formula, symmetry, case, theory, remark, result
WSe3, #129, -, AM05, doubtful: it relaxed to a cell whose proportions differ from the given one's by over 8%, density of states within about 0.2 eV of the Fermi level 0.319 states/eV per atom
NiAuCuAl, F-43m, -, WC, -, density of states within about 0.2 eV of the Fermi level 0.438 states/eV per atom; mean Fermi velocity 7.866 10⁵ m/s
SnZnO2, #156, P = 12 GPa, LDA, -, density of states within about 0.2 eV of the Fermi level 0.173 states/eV per atom; mean Fermi velocity 4.507 10⁵ m/s; enthalpy relative to the R-3m structure 80.01 meV/atom
MnP-type NiSi, Pnma, +2.4% biaxial strain in the (001) plane, GGA-PBE, -, density of states within about 0.2 eV of the Fermi level 0.236 states/eV per atom
Co3NiSi4, #146, "ε_[0001] = -1.2%, uniaxial", LDA, -, "density of states within about 0.2 eV of the Fermi level 0.373 states/eV per atom; energy relative to the unstrained cell 1.610 meV/atom; uniaxial stress, positive in tension -3.978 GPa"
1T-NbS2, -, -, rVV10, -, density of states within about 0.2 eV of the Fermi level 0.639 states/eV per atom; mean Fermi velocity 4.192 10⁵ m/s
beta-SrSi2, I41/amd, -2.4% uniaxial strain along [001], r²SCAN, -, "density of states within about 0.2 eV of the Fermi level 0.286 states/eV per atom; energy relative to the unstrained cell 6.418 meV/atom; uniaxial stress, positive in tension -3.738 GPa"
LuS, #186, -, r2SCAN+D3(BJ), -, density of states within about 0.2 eV of the Fermi level 1.470 states/eV per atom; mean Fermi velocity 1.899 10⁵ m/s; energy relative to the rocksalt structure 571.8 meV/atom
Ru5Pt, #187, -, r²SCAN, -, density of states within about 0.2 eV of the Fermi level 0.873 states/eV per atom
RuSi2, #225, in the CoSi2 lattice, GGA-PBE, -, density of states within about 0.2 eV of the Fermi level 0.596 states/eV per atom; mean Fermi velocity 6.538 10⁵ m/s; elastic constant C11 316.4 GPa; elastic constant C12 357.1 GPa; elastic constant C44 -39.05 GPa
PtCoB2, #119, +0.5% equibiaxial strain in (001), GGA-PBE, -, "density of states within about 0.2 eV of the Fermi level 0.275 states/eV per atom; energy relative to the unstrained cell 0.298 meV/atom; mean in-plane stress, positive in tension 1.313 GPa"
cubic LuH2, -, +1% equibiaxial strain in (111), GGA-PBE, -, "density of states within about 0.2 eV of the Fermi level 0.194 states/eV per atom; mean Fermi velocity 7.169 10⁵ m/s; energy relative to the unstrained cell 1.479 meV/atom; mean in-plane stress, positive in tension 2.166 GPa"
ordered Sn0.2Si0.3Ge0.5, #8, -1.2% equibiaxial strain in (100), GGA-PBEsol, doubtful, density of states within about 0.2 eV of the Fermi level 0.031 states/eV per atom
Fe3CoPdCu, #38, -, GGA-PBE, -, density of states within about 0.2 eV of the Fermi level 0.700 states/eV per atom; spin polarisation near the Fermi level -57.15 %; largest spin moment on one atom 2.834 μB
NiIn3, P63/mmc, -, GGA-PBE, doubtful, density of states within about 0.2 eV of the Fermi level 0.447 states/eV per atom
YAgGe, #189, "ε_[11-20] = -1%, uniaxial", GGA-PBEsol, "doubtful: the k-mesh, or the interpolation on it, may be too coarse", density of states within about 0.2 eV of the Fermi level 0.144 states/eV per atom
W4Cr, R-3m, -2% biaxial strain in the (11-20) plane, GGA-PBEsol, -, "density of states within about 0.2 eV of the Fermi level 0.545 states/eV per atom; energy relative to the unstrained cell 21.10 meV/atom; mean in-plane stress, positive in tension -11.70 GPa"
PbCdSe2, #123, P = 1.5 GPa, SCAN, -, density of states within about 0.2 eV of the Fermi level 0.131 states/eV per atom
ordered Zr0.5Ti0.5N, #166, -, revPBE, -, density of states within about 0.2 eV of the Fermi level 0.381 states/eV per atom
Ti2Mo3Ni, #8, -, LDA, -, density of states within about 0.2 eV of the Fermi level 1.153 states/eV per atom
PbCaNb2O6, #123, -, LDA (VWN), -, density of states within about 0.2 eV of the Fermi level 0.334 states/eV per atom
WMo, Cmmm, -, rev-vdW-DF2, -, density of states within about 0.2 eV of the Fermi level 0.541 states/eV per atom
VMo2TaC4, #160, -, GGA-PBE, -, density of states within about 0.2 eV of the Fermi level 0.510 states/eV per atom
TaNiAl2, I4/mmm, at 4.5 GPa, GGA-PBEsol, -, density of states within about 0.2 eV of the Fermi level 0.771 states/eV per atom; mean Fermi velocity 2.779 10⁵ m/s
MoNbTe4, -, sheet, r²SCAN, -, density of states within about 0.2 eV of the Fermi level 0.627 states/eV per atom
NiPt, #123, in the NiFe lattice, GGA-PBEsol, -, density of states within about 0.2 eV of the Fermi level 1.492 states/eV per atom; mean Fermi velocity 3.603 10⁵ m/s; shear modulus (Hill average) 181.1 GPa; Young's modulus (Hill average) 491.8 GPa; elastic constant C11 1087 GPa; elastic constant C12 323.0 GPa
Pb4C3Ge, #115, -, r²SCAN, doubtful, density of states within about 0.2 eV of the Fermi level 0.157 states/eV per atom
Fe2PCl, #99, "ε_[110] = -1%, uniaxial", rev-vdW-DF2, -, "density of states within about 0.2 eV of the Fermi level 0.651 states/eV per atom; mean Fermi velocity 2.356 10⁵ m/s; spin polarisation near the Fermi level -23.25 %; largest spin moment on one atom 2.072 μB; energy relative to the unstrained cell 0.946 meV/atom; uniaxial stress, positive in tension -1.759 GPa"
Cd3SeTe2, #164, -, WC, doubtful, density of states within about 0.2 eV of the Fermi level 0.346 states/eV per atom
ordered NbS1.5Se0.5, #156, P = 1.5 GPa, GGA-PBEsol, -, density of states within about 0.2 eV of the Fermi level 0.885 states/eV per atom
Ag2Au2PF, #99, P = 10 GPa, optB88-vdW, -, density of states within about 0.2 eV of the Fermi level 0.365 states/eV per atom
Sb, #221, -, LDA, -, density of states within about 0.2 eV of the Fermi level 0.467 states/eV per atom; mean Fermi velocity 16.13 10⁵ m/s